{"compound": "MgAg2TiS4", "space_group": "I-4", "method": "GGA-PBEsol", "remark": "without LO-TO splitting", "highest phonon wavenumber at q = 0 (without LO–TO splitting) [cm-1]": 405}
{"compound": "Hf2RhAu3", "space_group": "P4mm", "method": "r²SCAN", "remark": "without LO-TO splitting", "highest phonon wavenumber at q = 0 (without LO–TO splitting) [cm-1]": 168}